Calculated properties

With r2SCAN, we obtain for Zn3Cd3STe5 in P3m1 (with the lattice vectors of Hg3Zn3STe5) a calculated minimum direct band gap of 0.881 eV.